Simulation summary

Calculations on the reaction O-In(acac)2* + H2O → O-In(OH)(acac)* + Hacac (co-reactant's ligand exchange; following O-H* + In(acac)3 → O-In(acac)2* + Hacac; the grafted In is bonded to two O of the surface) on amorphous InGaZnO4 with 6.9 OH per nm² (1.16 nm² cell) with r2SCAN+rVV10 (remark: one patch of a glass that a learned potential made) yield a d_In-O (new bond, final state) of 1.99 Å. Calculations on the reaction InMe3 → InMe2* + Me* (InMe3 = trimethylindium) on amorphous HfO2 with 6.7 OH per nm² (1.19 nm² cell) with r2SCAN+rVV10 (remark: one patch of a glass that a learned potential made) yield a r(In–O) for the bond formed, product structure of 2.18 Å and a r(C–Hf) for the bond formed, product structure of 2.34 Å. With r2SCAN+rVV10, we obtain for the reaction Hf-O-H* + InMe3 → Hf-O-InMe2* + CH4 (next cycle's ligand exchange; following O-H* + HfCl4 → O-HfCl3* + HCl and then O-HfCl3* + H2O → O-HfCl2(OH)* + HCl and then O-HfCl2(OH)* + H2O → O-HfCl(OH)2* + HCl and then O-HfCl(OH)2* + H2O → O-Hf(OH)3* + HCl; the grafted Hf is bonded to one O and one OH of the surface) on low-cristobalite SiO2(101) with 4.9 single silanol groups per square nanometre (cell cross-section 1.63 nm² parallel to the surface) a d_In-O (new bond, final state) of 2.10 Å. With r2SCAN+rVV10, we obtain for the reaction O-H* + In(acac)3 → O-In(acac)2* + Hacac (first ligand exchange) on hydroxylated cubic bixbyite In2O3(111) with 3.4 bridging OH groups per nm² (cell cross-section 1.78 nm² parallel to the surface) a d_In-O (new bond, final state) of 2.00 Å.